Calculated properties

According to DFT-PBEsol, Sn<sub>2</sub>Au<sub>3</sub>Co<sub>3</sub> (space group Amm2) (-2% uniaxial strain along [100]) has a V/N of 16 Å³ per atom.
At the DFT-PBE level, Fe3Pt2Ni3 (space group P-4m2) shows a V/N of 13 Å³ per atom.